Simulation summary

Within rev-vdW-DF2, C6* chain formation from the C6* ring on rhodium (111) (chain-C6: a chain of bare carbon atoms, ring-C6: a ring of bare carbon atoms) (remark: this method missed its lab check) is found to have an activation barrier relative to the adsorbed reactant of 1.17 eV.

An O atom (bonded to 1 In, 1 Ga and 1 Zn; to 2 In and 1 Zn without the defect; 3.65 Å from the defect) at an O vacancy (charge 0; the missing O was bonded to 2 In, 1 Ga and 1 Zn; nearest metals In at 2.0 Å, In at 2.1 Å, Ga at 2.4 Å, Zn at 2.4 Å and In at 3.2 Å) in amorphous InGaZnO4 was studied in r²SCAN (remark: such values missed their lab check; a learned potential made the glass; the sign means little, as η is near 1), where its ¹⁷O quadrupolar coupling constant C_Q equals 5.27 MHz and its quadrupolar asymmetry parameter ηQ equals 0.92.

An O vacancy (charge +1; the missing O was bonded to 3 Ga; nearest metals Ga at 1.6 Å, Ga at 1.9 Å, Ga at 2.1 Å, Zn at 3.2 Å and Ga at 3.2 Å) in a-GaZnO (Ga:Zn = 2:1) was studied in r²SCAN (remark: not checked against measurements; a learned potential made the glass; this form is never the stable one in HSE06), where its overall ESR hyperfine broadening from In, Ga and H nuclei (standard deviation σ) equals 77.1 mT, its RMS field spread σB of the whole In, Ga and H EPR hyperfine pattern about its center of gravity (largest single-nucleus contribution excluded) equals 53.0 mT and its spin participation ratio (as a fraction of a cell of about 170 atoms) equals 0.045.

The etch step (*O)SiF3 + HF(g) → *OH + SiF4(g) (HF breaking the last Si-O back bond; once the site has reacted with 1 HF) on a-SiO2 surface, OH coverage 4.1 nm⁻² (Si site with initial d(Si–F) = 1.56, 1.57, 1.57 Å and d(Si–O) = 1.59 Å, 1.45 nm² supercell) was studied in ωB97M-V//r2SCAN+rVV10 (remark: r2SCAN+rVV10 missed its lab check on barriers; one patch of a glass that a learned potential made; one site of one small amorphous model; the saddle covers only part of the step; the surface is metastable, as it has a lower form), where its barrier height measured from the adsorbed state equals 1.49 eV, its saddle-point energy relative to the separated reactants equals 0.80 eV and its reverse barrier from the adsorbed products equals 1.18 eV.

Within r²SCAN, GaAs (F-43m) with 6.25% of the Ga atoms replaced by Zn (1.4×10²¹ cm⁻³) (periodically repeated neutral dopants, lattice constants fixed at the undoped r2SCAN values, no SOC) (remark: not checked against measurements) is found to have a rigid-band Fermi energy measured downward from the valence band edge of the dopant-free host at matched hole density of 0.348 eV and a rigid-band DOS at EF of the host at the same p-type carrier concentration of 6.4e+21 per eV per cm³.

AlH(N(CH3)2) on the Al/Rh-terminated RhAl(110) surface was studied in r2SCAN+rVV10//rev-vdW-DF2 (remark: the same calculation in rev-vdW-DF2 missed its lab check), where its formation energy ΔEf with respect to solid aluminum and gaseous CH4, NH3 and H2 equals -0.45 eV.

Within PBEsol on r2SCAN geometries, Ti in solid solution in W2C (#162) (rich conditions defined by equilibrium with the elemental solids or by vacancy formation energies falling to zero, other intermetallic or compound phases disregarded) (remark: the same calculation in r2SCAN missed its lab check) is found to have an equilibrium activation energy for diffusion by the W vacancy mechanism, relative to its most stable site (W-rich limit) of 4.92 eV and an activation energy for W-vacancy-mediated diffusion at equilibrium under C-rich conditions, referenced to the most stable site of 4.82 eV.

Within harmonic transition-state theory on rev-vdW-DF2, CH3C(C)OH* → CH3CC* + OH* on Ru(0001) (remark: this method missed its lab check on barriers) is found to have a log10 of the rate constant of the forward reaction in s⁻¹ at 200 °C of 6.8, a log10 of the rate constant of the forward reaction in s⁻¹ at 300 °C of 7.9, a log10 of the rate constant of the forward reaction in s⁻¹ at 400 °C of 8.6 and a log10 kb (s⁻¹ per site, unit coverages) at 300 °C of 3.2.